DFT results

Calculations on a neutral aluminum vacancy (site 2 of 3) in Ba2Ag3ZnAl4 (No. 115) (relative to the pure elements, supercell of 40 atoms) with HSE06 (remark: doubtful: it includes the strain energy of another functional's geometry) yield an E_form of 0.68 eV.

Calculations on the TiPdCuIn(110) surface (No. 216) (slab thickness = 11.1 Å) with PBEsol yield a work function of 4.42 eV.

Calculations on the (010) surface of WMo2Ge6 (Immm) (12.3 Å film) with HSEsol yield a work function of 4.53 eV.

Calculations on the (10-10) surface of CaMg2S3 (P-3m1) (9.8 Å film) with N12 yield an E_surf of 1.27 J m-2.

Calculations on MgCuSb (No. 186) with HSE06 yield a DOS near E_F (about ±0.2 eV) of 0.065 states/eV per atom.

Calculations on TiNi2CuAl2 (No. 38) with r2SCAN yield an average volume per atom of 12.6 Å^3/atom.

Calculations on Zn substituting for Si in stannite Cu2HgSiTe4 (I-42m) (1 in 4) with r2SCAN+rVV10 yield a theoretical largest E_g near the Fermi energy of 0.238 eV and a theoretical occupied-unoccupied gap of 0.000 eV.

With TASK, we obtain for a neutral vanadium vacancy in Ta5VCN5 (No. 156) (simulation box of 48 atoms) a DOS near E_F (about ±0.4 eV) of 0.331 states/eV per atom, a DOS spin polarization near E_F of 21.18 %, a total spin magnetic moment of the cell of 1.475 μB and a largest on-site spin moment of 0.862 μB.

Calculations on Ba3Pd2PtMn3Ga3 (No. 8) with HSE12s yield a DOS near E_F (about ±0.4 eV) of 0.423 states/eV per atom, a DOS spin polarization near E_F of 9.08 % and a largest on-site spin moment of 4.497 μB.

As measured, Nb (Im-3m) has a band gap of 0 eV (a metal, no gap). With HSE06, we obtain for Nb (niobium metal) (No. 194) a theoretical energy band gap of 0.00 eV.

With r2SCAN, we obtain for palladium incorporated on the aluminum sublattice in CuAlTe2 (copper aluminum telluride) (No. 122) (1-in-8 replacement) an a-axis lattice constant of 6.048 Å, a lattice constant c of 11.91 Å, an avg. dopant–NN distance (4 neighbors) of 2.619 Å and a change in average atomic volume of -0.613 %.

Calculations on the (001) surface of GdP5 (P21/m) (5.2 Å film) with r2SCAN (remark: doubtful: the cells may differ in a second way, such as a distortion that only some of them made, so their differences needn't come from the stated change) yield a magnetization M of 1.23 μB per atom.